Calculated properties

DFT-r2SCAN gives IrBiTe (space group Pmn21) a DOS within ~0.2 eV of E_F of 0.142 states/eV per atom, a polycrystalline shear modulus in the Voigt-Reuss-Hill approximation of 63.51 GPa, a Young's modulus E in the Hill approximation of 160.5 GPa, a Hill-averaged Poisson ratio of 0.264, a longitudinal wave speed c_L in a polycrystal of 4.082 km s⁻¹ and a polycrystalline shear wave velocity of 2.312 km s⁻¹.